AM05 gives the (1 1 0) tetragonal Y3ScIn4 surface (space group P4/mmm) (film thickness 5.1 Å) a N(E) within ~0.2 eV of E_F of 1.208 states/eV per atom.

r²SCAN gives a neutral vacant C site (Va_C) (next to 3 Mo and 3 Zr) in rhombohedral Ti2ZrMoC4 (space group R3m) (supercell size: 32 atoms) an average nearest-neighbor outward relaxation at the defect site of 0.077 Å and a maximum host-atom displacement Δr_max of 0.123 Å.

PBEsol predicts that a neutral Te antisite on the Si site (Te_Si) (4-fold site) in a sheet of Si2Te3 (supercell size: 30 atoms) (remark: doubtful) has a vacuum work function of 4.36 eV.

LDA gives the (1 0 0) tetragonal MgSO4 surface (space group I4_1/amd) (film thickness 9.9 Å) an ionisation energy of 7.97 eV.

LDA predicts that rhombohedral InGeTe3 (space group R-3) has a calculated E_g^dir of 0.491 eV.

r²SCAN gives Na substituting for Sr (8-fold site) in Sr3PdP4 (space group Immm) (1 in 12) a cell length a of 4.699 Å, a b of 5.496 Å, a unit-cell parameter c of 15.14 Å, an average nearest-neighbor distance at the 8-coordinate dopant site of 3.163 Å and a change in average atomic volume of -0.606 %.

HSE06 gives neutral interstitial Ac (Ac_i) in trigonal LiAcSbH (space group P3m1) (supercell size: 32 atoms) a calculated maximum gap around the Fermi energy of 0.759 eV and a calculated energy of the lowest unoccupied state relative to the highest occupied state of 0.000 eV.

rev-vdW-DF2 gives tetragonal Ni2AgSi (space group P4/mmm) a calculated E_gap of 0.00 eV.

HSE06 predicts that a (110) film of Sr5MgIn4 (about 9 Å thick, with Al for the outermost In) has a N(E) within ~0.2 eV of E_F of 0.610 states/eV per atom.

r²SCAN predicts that the (110) surface of cubic BAs (space group F-43m) (6.8 Å film) has a conduction band minimum below the vacuum level of 4.75 eV.

LDA gives the (1 1 0) monoclinic NaSnF2Cl surface (space group P2_1/m) (film thickness 10.0 Å) a conduction band minimum below the vacuum level of 2.48 eV.

PBEsol gives rhombohedral Y8FeSb3Te4 (space group R-3m) a N(E) within ~0.4 eV of E_F of 0.556 states/eV per atom.